Calculated properties

theta-Al2O3(001) slab, 16.5 Å film; HSE06@PBE; ionization potential (IP): 7.9 eV